Computed values

PBE+D3(BJ) run on Ga2Al2NAs3 [Cm] finished: enthalpy of formation = -0.35 eV/atom